Simulation summary

formula	case	theory	remark	result
a-Al<sub>2</sub>O<sub>3</sub> (7.2 OH/nm²)	MoCl5 adsorbed on a full inhibitor layer of iodoethane (bound by EtI + H* → C2H5* + HI; 4.5 per nm²), 1.11 nm² cell, gas at 10 Pa	transition-state theory on HSE06-D3(BJ)//r2SCAN+rVV10	not checked against measurements; one patch of a glass that a learned potential made; the slab has a lower form; with estimated vibrations	lg θ<sub>eq</sub> for molecular adsorption at 400 °C, with no reactions considered -6.4
Ru(0001) precovered with one monolayer of H in threefold fcc hollows	(dimethylamino)trimethylsilane adsorbed, 1.01 nm² cell, gas at 10 Pa	transition-state theory on rev-vdW-DF2//r2SCAN+rVV10	not checked against measurements; another reaction may be faster	lg θ<sub>eq</sub> for molecular adsorption at 250 °C, with no reactions considered -7.6
a-HfO<sub>2</sub> (6.7 OH/nm²)	HfI4 adsorbed on a full inhibitor layer of ethanol (bound by EtOH + OH* → C2H5O* + H2O; 5.9 per nm²), less one molecule per cell,, 1.19 nm² cell, gas at 10 Pa	transition-state theory on rev-vdW-DF2//r2SCAN+rVV10	not checked against measurements; one patch of a glass that a learned potential made; with estimated vibrations	lg θ<sub>eq</sub> for molecular adsorption at 250 °C, with no reactions considered -8.4
amorphous Si3N4 with 4.3 NH2 and 4.3 NH per nm²	H2 adsorbed on a full inhibitor layer of 1,2,4-triazole (bound by triazole + NH2* → C2H2N3* + NH3; 3.4 per nm²), 1.16 nm² cell, gas at 10 Pa	transition-state theory on ωB97M-V//r2SCAN+rVV10	r2SCAN+rVV10 missed its lab check on layers' densities and losses; one patch of a glass that a learned potential made; the slab has a lower form	lg θ<sub>eq</sub> for molecular adsorption at 250 °C, with no reactions considered -7.9
methylated amorphous SiO<sub>2</sub> with 2.8 Si-CH<sub>3</sub>/nm² and 1.4 OH/nm² (model of SiOCH)	MoCl5 adsorbed on a full inhibitor layer of bis(dimethylamino)dimethylsilane (bound by SiMe2(NMe2)2 + H* → SiC4H12N* + C2H7N; 0.7 per nm²), 1.45 nm² cell, gas at 10 Pa	transition-state theory on HSE06-D3(BJ)//r2SCAN+rVV10	not checked against measurements; its electronic state is in doubt; one patch of a glass that a learned potential made; the adsorbed precursor is ionized, so this holds only at about one per cell; the slab may have a lower form; with estimated vibrations	lg θ<sub>eq</sub> for molecular adsorption at 400 °C, with no reactions considered -6.6
pristine Mo(110)	Mo(CO)6 adsorbed on a full inhibitor layer of HCOOH (bound by HCOOH → CHO2* + ½ H2; 7.2 per nm²), 1.54 nm² cell, gas at 10 Pa	transition-state theory on rev-vdW-DF2//r2SCAN+rVV10	not checked against measurements; with estimated vibrations	lg θ<sub>eq</sub> for molecular adsorption at 250 °C, with no reactions considered -10.4
a-Ta<sub>2</sub>O<sub>5</sub> (4.7 OH/nm²)	HfCl4 adsorbed on a full inhibitor layer of acetylacetone (enol) (bound by Hacac + OH* → C5H7O2* + H2O; 3.1 per nm²), less one molecule per cell,, 1.27 nm² cell, gas at 10 Pa	transition-state theory on HSE06-D3(BJ)//r2SCAN+rVV10	not checked against measurements; one patch of a glass that a learned potential made; the slab has a lower form; with estimated vibrations	lg θ<sub>eq</sub> for molecular adsorption at 250 °C, with no reactions considered 0.0
hydroxylated monoclinic ZrO2(-111), with 4.5 bridging OH per nm²	trimethoxy(propyl)silane adsorbed, 1.33 nm² cell, gas at 10 Pa	transition-state theory on HSE06-D3(BJ)//r2SCAN+rVV10	not checked against measurements; includes a rearrangement of the surface	lg θ<sub>eq</sub> for molecular adsorption at 250 °C, with no reactions considered 0.0